DFT results

crystal, symmetry, system, functional, remark, surface energy [J/m²]
(001)-oriented monoclinic Mg₄Al₃Cr₄SbS₁₆ surface, "P2/m, monoclinic", -, r2SCAN, -, 0.62
Ti3Cu, P4/mmm, (110) surface, r2SCAN, -, 1.99
LaCuSe2, P21/c, (11-1) surface, r2SCAN, -, 0.40
RbMoO2(AsO4), Fddd, (131) surface, r2SCAN, perhaps lowered by a distortion, 0.41
(100)-oriented orthorhombic Sr₂Ga₂O₅ surface, "Pbca, orthorhombic", -, r2SCAN, -, 1.04
(021)-oriented orthorhombic La₃AlTe₆ surface, "Cmc2₁, orthorhombic", -, r2SCAN, -, 0.38
(112̄0)-oriented rhombohedral Co₄GaGe₃ surface, "R3, rhombohedral", no spin, r2SCAN, -, 1.53
(131)-oriented orthorhombic Sc₅Zr₅Ga₆ surface, "Amm2, orthorhombic", -, r2SCAN, -, 1.76
LiScO2, R-3m, (10-17) surface, r2SCAN, -, 0.99
(001)-oriented tetragonal Sc₂MgGa₂ surface, "P4/mbm, tetragonal", -, r2SCAN, -, 1.51
(010)-oriented orthorhombic NaBaGe surface, "Cmcm, orthorhombic", -, LDA, -, 0.26
(112̄)-oriented monoclinic La₂ScGaO₆ surface, "P2₁/c, monoclinic", -, r2SCAN, perhaps lowered by a distortion, 1.20
(105)-oriented tetragonal Fe₅AlSi₄ surface, "P4/mmm, tetragonal", no spin, PBEsol, -, 2.35
(105)-oriented tetragonal Zr₂Zn surface, "I4/mmm, tetragonal", -, r2SCAN, -, 1.76
Be32Se31Cl, P-43m, (110) surface, r2SCAN, -, 0.52
(021)-oriented monoclinic Cu₂ZnSnTe₃Se surface, "Cm, monoclinic", -, r2SCAN+rVV10, -, 0.49